DFT results

Task: estimate the HSE06 on r²SCAN geometries result for AlN (P63mc) at a doping level of 3.0×10²¹ cm⁻³ (6.25% substitution of N by Te) (neutral dopants on a regular lattice, r2SCAN cell of the dopant-free crystal, SOC off) (remark: not checked against measurements; the structure may be peculiar to so small a cell).
Answer: calculated lowest majority-spin in-gap impurity band centre, E − E_VBM 0.21 eV, calculated minimum energy of the lowest spin-majority impurity band in the band gap, measured from the valence band maximum -0.08 eV, calculated upper band edge of the lowest majority-channel dopant band within the bandgap, referenced to the VBM 1.40 eV, electron filling of the lowest-lying majority-spin impurity band within the bandgap 100 %, tellurium share of the lowest majority-spin impurity-derived band in the band gap 45 % and share of the lowest majority-spin impurity band in the gap residing on Te's neighboring atoms 8 %

Task: estimate the HSE06 on r²SCAN geometries result for 3C-SiC (space group F-43m) doped with 1.5×10²¹ cm⁻³ Mn occupying 3.12% of the C sites (neutral dopants repeated periodically, r2SCAN lattice constants of the undoped host, site symmetry m (Cs), SOC neglected) (remark: not checked against measurements; another form is close in energy, and other methods may prefer it).
Answer: calculated lowest majority-spin in-gap impurity band centre, E − E_VBM 0.40 eV, calculated minimum energy of the lowest spin-majority impurity band in the band gap, measured from the valence band maximum 0.26 eV, calculated upper band edge of the lowest majority-channel dopant band within the bandgap, referenced to the VBM 0.54 eV, electron filling of the lowest-lying majority-spin impurity band within the bandgap 100 %, manganese share of the lowest majority-spin impurity-derived band in the band gap 62 % and share of the lowest majority-spin impurity band in the gap residing on Mn's neighboring atoms 6 %